DFT results

crystal & space group & functional & magnetic moment [Bohr magnetons per atom] \\
\hline
YAuGa6 & P4/mmm, no. 123 & r2SCAN & 0.00 \\